Calculated properties

## rhombohedral ordered Sn2.5Si0.5N4 (R-3m, rhombohedral)
LDA results
remark: doubtful: it includes the strain energy of another functional's geometry
excess enthalpy over a mechanical mixture of Fd-3m Si3N4 and Fd-3m Sn3N4: 73.53 meV per atom

## SnSi5N8 (F-43m)
RPA@r2SCAN results
excess enthalpy over a mechanical mixture of Fd-3m Si3N4 and Fd-3m Sn3N4: 81.63 meV per atom